Simulation summary

* SrCu$_5$ (F$\bar{4}$3m, no. 216): DFT (PBEsol) formation energy per atom 0.1 eV per atom
* Hf$_2$TaTi$_3$N$_6$ (R32, no. 155): SevenNet-l3i5 (machine-learned potential) formation energy per atom -1.6 eV per atom
* chalcopyrite InGaP$_2$ (I$\bar{4}$2d, no. 122): SCAN+rVV10 formation energy per atom -0.4 eV per atom
* Pb3Hg2Se5 (R3m): PET-OMAD-S (machine-learned potential) formation energy per atom -0.2 eV per atom
* VIr$_2$Ni$_2$ (C2/m, no. 12): HSE06 hybrid DFT formation energy per atom -0.2 eV per atom
* In$_2$AsSb (P3m1, no. 156): DFT-LDA formation energy per atom -0.1 eV per atom
* MgSnZn3O5 (Imm2): HSE06 hybrid DFT formation energy per atom -1.5 eV per atom
* Ti$_2$InN (R3m, no. 160): r2SCAN meta-GGA formation energy per atom -1.2 eV per atom
* Ti$_2$IrSi$_3$ (P4/mmm, no. 123): PET-OMat-S (machine-learned potential) formation energy per atom -0.5 eV per atom
* Pt3Ag5 (R-3m): HSE06 hybrid DFT formation energy per atom 0.0 eV per atom
* SrLaAg$_2$Ge$_2$ (P$\bar{3}$m1, no. 164): vdW-DF-cx (remark: doubtful: it relaxed to a cell whose proportions differ from the given one's by over 8%) formation energy per atom -0.6 eV per atom
* ZnCd$_3$As$_4$O$_{14}$ (C2, no. 5): HSE06 hybrid DFT formation energy per atom -1.3 eV per atom